DFT results

At the PET-OMat-S (machine-learned potential) level, a (010)-oriented surface of Ge₂Sb₂Te₅ in Cm (film 6.1 angstroms in thickness) shows a surface energy of 0.06 J/m2. According to DFT (r2SCAN), the (11-20) surface of ZrTiN2 in R-3m (6.3 Å film) has a surface energy of 2.78 J/m2. At the DFT (PBEsol) level, Pb substituting for Pd in PdNiTe2Se2 in P2/m (1 in 4) shows a lattice constant c of 6.753 Å. At the PET-OMAD-S (machine-learned potential) level, a (11-20)-oriented surface of PdAu in R-3m (film 9.9 angstroms in thickness) shows a surface energy of 1.59 J/m2. At the DFT (PBE) level, a two-dimensional structure of ordered In₀.₅Ga₀.₅Se₀.₅Te₀.₅ (remark: doubtful) shows an ionization energy of 4.80 eV. According to DFT (PBEsol), a neutral P vacancy in CuAu-ordered InGaP2 in P-4m2 (32-atom cell, from the pure elements) (remark: doubtful: it includes the strain energy of another functional's geometry) has a formation energy of 2.89 eV. At the hybrid DFT (HSE06) level, Zn incorporated on the Li sublattice (9-fold site) in Na3As-type Li₃P (biaxial ε∥ = +2% on (0001), doping level 1/54) shows a calculated widest gap near the Fermi level of 0.822 eV, a calculated gap between filled and empty levels of 0.000 eV and a largest spin moment on one atom of 0.050 μB. At the DFT (PBEsol) level, RuNbO₄ in Cmmm shows a volume of 11.0 Å³/atom.